Computed values

A tantalum dopant on a silicon site (TaSi) in β-silicon nitride was studied in the study of a defect (r²SCAN, against HSE06's band edges), where its defect formation energy for a midgap Fermi level, minimized over the allowed atomic chemical potentials equals 2.69 eV.
Within the study of a defect (r²SCAN, against HSE06's band edges), a copper dopant on a zinc site (CuZn) in CdZnSi₂As₄ (I4̄) is found to have a defect formation energy for a midgap Fermi level, minimized over the allowed atomic chemical potentials of -0.05 eV and a defect formation energy at mid-gap on the lowest-energy site under the most favorable growth conditions of -0.05 eV.